DFT-PBEsol run on FeMnSb (P6̄2m), lattice parameters set to MnFeAs values finished: average DOS within approximately ±0.2 eV of the Fermi level = 0.654 states/eV per atom, electron spin polarization in an energy window around EF = -58.98 %, maximum site-projected spin moment = 2.734 μB
rev-vdW-DF2 run on Hf₃Te₄ (R3̄m), under biaxial strain of -0.75% in the (0001) plane finished: average DOS within approximately ±0.2 eV of the Fermi level = 0.796 states/eV per atom
vdW-DF-cx run on TiAl₂PbO₆ (P3̄m1), lattice parameters set to PbAl₂SiO₆ values (remark: doubtful) finished: average DOS within approximately ±0.2 eV of the Fermi level = 0.146 states/eV per atom
DFT-PBEsol run on MnCoPd (I4mm) (remark: doubtful) finished: average DOS within approximately ±0.2 eV of the Fermi level = 1.236 states/eV per atom, electron spin polarization in an energy window around EF = 15.43 %
DFT-PBEsol run on Ti₃HfN₂ (Amm2), under biaxial strain of +0.5% in the (010) plane finished: average DOS within approximately ±0.2 eV of the Fermi level = 0.482 states/eV per atom, energy difference ΔE with respect to the unstrained lattice = 0.958 meV atom⁻¹, mean biaxial stress (tension positive) = 2.421 GPa
DFT-r2SCAN run on RuBi₂ScO₆ (R3) finished: average DOS within approximately ±0.2 eV of the Fermi level = 0.399 states/eV per atom, electron spin polarization in an energy window around EF = -99.99 %, maximum site-projected spin moment = 0.807 μB
PBE+rVV10L run on fluorite-type SnO₂ (Fm3̄m) finished: average DOS within approximately ±0.2 eV of the Fermi level = 0.013 states/eV per atom
DFT-PBEsol run on TaTiVC₃ (I4mm), under biaxial strain of -0.8% in the (001) plane finished: average DOS within approximately ±0.2 eV of the Fermi level = 0.429 states/eV per atom, energy difference ΔE with respect to the unstrained lattice = 3.127 meV atom⁻¹, mean biaxial stress (tension positive) = -6.326 GPa
AM05 run on PbHfH6 (R-3m) finished: average DOS within approximately ±0.2 eV of the Fermi level = 0.140 states/eV per atom
DFT-PBE run on MnCu5 (P2/m), +2.25% uniaxial strain along [001], other dimensions held finished: average DOS within approximately ±0.2 eV of the Fermi level = 0.460 states/eV per atom, electron spin polarization in an energy window around EF = -32.43 %, maximum site-projected spin moment = 3.413 μB, energy difference ΔE with respect to the unstrained lattice = 3.940 meV atom⁻¹, uniaxial tensile stress (negative in compression) = 4.794 GPa
DFT-r2SCAN run on Ni₃Ru₃MoTi (P4mm) finished: average DOS within approximately ±0.2 eV of the Fermi level = 0.719 states/eV per atom
WC run on TiCr₄CN₄ (P3m1) finished: average DOS within approximately ±0.2 eV of the Fermi level = 0.727 states/eV per atom, maximum site-projected spin moment = 0.000 μB